First-principles data

crystal & case & functional & remark & initial-state Zn 1s core-level shift (CLS) from the mean Zn binding energy in the defect-free film [eV] & initial-state zinc 1s core-electron binding energy minus that of the same atom without the defect [eV] \\
\hline
a-InGaZnO$_4$ at a low density of 5.53 g/cm³ & Zn atom (bonded to 4 O; 2.44 Å from the defect) at an O vacancy holding one H (charge +1; as H on metal; the missing O was bonded to 1 Ga and 2 Zn; nearest metals Ga at 1.7 Å, Zn at 1.8 Å, Zn at 2.4 Å, Zn at 3.3 Å and Zn at 3.4 Å) & r²SCAN & not checked against measurements; a learned potential made the glass; without the cell's charged background, about 0.2 eV higher per unit of positive charge; with the core hole its sign may differ & 0.28 & 0.49 \\